Calculated properties

We ran harmonic transition-state theory on RPBE//rev-vdW-DF2 on Ti(CH3)Cl2* decomposition to TiCl2* + CH3* on an Al-terminated γ-TiAl(110) slab (remark: may include the slab's own magnetism; the saddle has no imaginary mode on a rigid slab; the saddle is mainly another motion than the bond's breaking) and found that its log10 of the forward rate coefficient in s⁻¹ at 200 °C is 5.2, its log10 of the forward rate coefficient in s⁻¹ at 300 °C is 6.6, its log10 of the forward rate coefficient in s⁻¹ at 400 °C is 7.5 and its log10 of the reverse rate constant in s⁻¹ at 300 °C, per site at unit coverages is 5.7.